Calculated properties

Formula	Method	Remark	Calculated insulator gap [eV]
interface between Zr0.6Hf0.4O1.22N0.52 and GaN	dielectric-dependent PBE0	a learned potential made the glass	3.941
interface between Ta0.9Nb0.1O2.5 and Si	dielectric-dependent PBE0	a learned potential made the glass; this method failed its lab check	5.450
interface between Al0.6Hf0.4O1.24N0.31 and GaN	dielectric-dependent PBE0	a learned potential made the glass	5.506
interface between Ho2Mg2O5 and monolayer MoSe2	dielectric-dependent PBE0	a learned potential made the glass; this method failed its lab check; 4f levels left out	5.732
interface between B0.6Si0.4O1.7 and GaN	dielectric-dependent PBE0	a learned potential made the glass	10.489
amorphous BeSiO3 on SiGe	dielectric-dependent PBE0	a learned potential made the glass; this method failed its lab check	8.983
interface between Ca0.7Ti0.3O0.79N0.34 and GaN	dielectric-dependent PBE0	a learned potential made the glass	4.167
amorphous Y0.8Si0.2O1.16N0.29 on 4H-SiC	dielectric-dependent PBE0	a learned potential made the glass	4.566